DFT results

At the GGA-PBEsol level, the 180-degree domain wall lying in (100) in ferroelectric Pca21 HfO2 (with the tetragonal pattern reversed and the polar layers in register, at +1% biaxial strain across the polar axis) (remark: not checked against measurements) shows a wall energy of 304.1 mJ/m², a barrier for the whole wall to move one step (with oxygen crossing the cation plane) of 21.6 mJ/m² and a change in polarization across the wall (with oxygen crossing the cation plane) of 137.5 μC/cm².
According to r²SCAN+rVV10, the 180° domain wall on (010) in polar orthorhombic (Pca21) ZrO2 (with the tetragonal pattern reversed and the polar layers in register, which is locally Pbca, at -3% biaxial strain across the polar axis) (remark: not checked against measurements) has a wall energy of -80.9 mJ/m², a barrier for the whole wall to move one step (with oxygen crossing the cation plane) of 138.1 mJ/m², a change in polarization across the wall (with oxygen crossing the cation plane) of 126.8 μC/cm² and an expansion across the wall of -4 pm.
According to r²SCAN+rVV10, a 180° ferroelectric domain wall lying in the (11-20) plane of wurtzite AlN (armchair polarity-inversion boundary at +1% biaxial strain across the c axis) (remark: not checked against measurements) has a wall energy of 283.7 mJ/m², a barrier for the whole wall to move one step of 275.4 mJ/m², a field that removes the barrier for the whole wall to move at 0 K of 25 MV/cm and a change in polarization across the wall of 260.3 μC/cm².
According to GGA-PBEsol, a 180° ferroelectric domain wall lying in the (21-30) plane of wurtzite InN (kinked IDB*, kink spacing 2½ cells, migrating by kink motion, -4% biaxial strain perpendicular to the polar axis) (remark: not checked against measurements; one structure has almost no gap) has a wall energy of 289 mJ/m² and a barrier for the whole wall to move one step of 209.5 mJ/m².
According to r²SCAN, the 180-degree domain wall lying in (100) in ferroelectric Pca21 Hf0.5Zr0.5O2 (with the tetragonal pattern kept and the polar layers in register, cations ordered in planes that alternate along c, at -3% biaxial strain across the polar axis) (remark: not checked against measurements) has a wall energy of 293.4 mJ/m², a barrier for the whole wall to move one step (with oxygen staying in its cation tetrahedron) of 68.3 mJ/m² and a change in polarization across the wall (with oxygen staying in its cation tetrahedron) of 124.7 μC/cm².